PBEsol predicts that HfCuPb (P63/mmc) (remark: doubtful) has a D(E) averaged from about 0.2 eV below to about 0.2 eV above EF of 0.359 states/eV per atom.

PBEsol+SOC gives CoCu (Pmma, #51) (at 20 GPa) a D(E) averaged from about 0.2 eV below to about 0.2 eV above EF of 0.940 states/eV per atom, a maximum atom-resolved spin moment of 1.503 μ_B and a largest single-atom μ_orb (magnitude) of 0.082 μ_B.